| formula | symmetry | case | method | remark | result |
|---|---|---|---|---|---|
| BiSbSeTe2 | R3m, no. 160 | isolated sheet, 3 layers | revPBE+D3(BJ) | doubtful | ionization energy 4.8 eV |
| Zr2N2ClBr | R3m, no. 160 | isolated sheet, 1 layer | HSE | doubtful | ionization energy 7.3 eV |
| K3AuSi3Ge | Pmn21 | - | WC | doubtful: it includes the strain energy of another functional's geometry | formation energy -0.2 eV/atom |
| Sn2GeSi | P3m1, no. 156 | In atom occupying a Sn lattice site (In(Sn)) (next to 1 Si and 3 Sn), 6.25% In | LDA | - | calculated gap between filled and empty levels 0.000 eV |